Compound, Space group, System, Method, Remark, Result
Ba2LaRuO6 (barium lanthanum ruthenium oxide), P-1, "Ba-site Lu, 1 in 6", GAM, "not the ground state; doubtful: differences from other cells or methods may come from unequal k-meshes, smearings or other settings", maximum site-projected spin moment 1.909 Bohr magnetons
Ba3Sc2O7 (barium scandium oxide), I4/mmm, "neutral O monovacancy (site 3 of 3), 24-atom cell", DFT-HSE06, -, DOS within ~0.4 eV of EF 0.541 states/eV per atom
Ta4V2C3, P3m1, "neutral V vacancy (site 1 of 2), 36-atom cell", DFT-r2SCAN, -, average outward relaxation of the first-neighbor shell around the defect 0.073 angstrom; maximum host-atom displacement 0.101 angstrom
LaNiRuGe2 (lanthanum nickel ruthenium germanide), I-4m2, -, DFT-HSE06, doubtful: it includes the strain energy of another functional's geometry, enthalpy of formation -0.75 eV atom⁻¹